Calculated properties

PBEsol predicts that LaAuGa6 in P4/mmm ((100) plane strained biaxially by +1%) has a frequency of the lowest Γ-point optical mode (negative values denote imaginary frequencies) of 46.25 1/cm.
r2SCAN predicts that PbSnSSe in R-3m ((0001) plane strained biaxially by -2%) has a frequency of the lowest Γ-point optical mode (negative values denote imaginary frequencies) of -41.78 1/cm.
PET-OMat-S (machine-learned potential) gives Sr3PCl3 in Pm-3m a frequency of the lowest Γ-point optical mode (negative values denote imaginary frequencies) of 60.20 1/cm, a mean κ_lat (T = 300 K) of 3.278 W m-1 K-1 and an isotopically pure lattice thermal conductivity κ_pure at 300 K, averaged over x, y and z of 3.291 W m-1 K-1.
PET-OMAD-S (machine-learned potential) predicts that Na2HfCl2Br4 in C2/m has a frequency of the lowest Γ-point optical mode (negative values denote imaginary frequencies) of 31.51 1/cm.
SG4 gives Cd2Zn4S3Te3 in P3m1 a frequency of the lowest Γ-point optical mode (negative values denote imaginary frequencies) of 17.16 1/cm.
r2SCAN gives Pd2CuSn4 in R-3m ((10-10) plane strained biaxially by -0.8%) a frequency of the lowest Γ-point optical mode (negative values denote imaginary frequencies) of 50.30 1/cm.
PET-MAD-S 1.6 (machine-learned potential) predicts that PdPtBr6 in R-3 has a frequency of the lowest Γ-point optical mode (negative values denote imaginary frequencies) of 66.96 1/cm.
r2SCAN predicts that GaAlB3N5 in R3m (at p = 10 GPa) has a frequency of the lowest Γ-point optical mode (negative values denote imaginary frequencies) of 127.7 1/cm, a mean κ_lat (T = 300 K) of 67.58 W m-1 K-1, a basal-plane (⊥ c) lattice thermal conductivity at T = 300 K of 88.52 W m-1 K-1 and an isotopically pure lattice thermal conductivity κ_pure at 300 K, averaged over x, y and z of 72.23 W m-1 K-1.
r2SCAN predicts that CaCuF6 in R-3 has a frequency of the lowest Γ-point optical mode (negative values denote imaginary frequencies) of -360.8 1/cm.
PET-MAD-S 1.6 (machine-learned potential) predicts that B5N3P2 in Imm2 has a frequency of the lowest Γ-point optical mode (negative values denote imaginary frequencies) of 281.4 1/cm.
PET-OMat-S (machine-learned potential) gives CsScS2 in R-3m a frequency of the lowest Γ-point optical mode (negative values denote imaginary frequencies) of 63.86 1/cm, a mean κ_lat (T = 300 K) of 2.912 W m-1 K-1, a basal-plane (⊥ c) lattice thermal conductivity at T = 300 K of 3.350 W m-1 K-1, a lattice contribution to the c-axis thermal conductivity at 300 K of 2.035 W m-1 K-1 and an isotopically pure lattice thermal conductivity κ_pure at 300 K, averaged over x, y and z of 2.916 W m-1 K-1.
r2SCAN gives MgRu2Ge2 in I4/mmm a frequency of the lowest Γ-point optical mode (negative values denote imaginary frequencies) of 105.5 1/cm, a phonon-limited basal-plane resistivity at 300 K of 21.36 μΩ·cm, a ρc (phonon-limited, 300 K) of 49.58 μΩ·cm, an electron-phonon interaction constant lambda of 0.184 and a mean free path of electrons at 300 K of 16.95 nm.
PBEsol predicts that β-AgAlO2 ((001) plane strained biaxially by -3.6%, remaining dimensions unchanged) has a frequency of the lowest Γ-point optical mode (negative values denote imaginary frequencies) of 52.93 1/cm.
PET-OMat-S (machine-learned potential) predicts that β1-Cu3Al has a frequency of the lowest Γ-point optical mode (negative values denote imaginary frequencies) of 154.9 1/cm.
B3LYP+SOC gives arsenopyrite-type IrN2 (-1.5% [100] uniaxial strain) a frequency of the lowest Γ-point optical mode (negative values denote imaginary frequencies) of 176.9 1/cm.
PET-MAD-S 1.6 (machine-learned potential) gives WVN2 in P-6 a frequency of the lowest Γ-point optical mode (negative values denote imaginary frequencies) of 154.9 1/cm.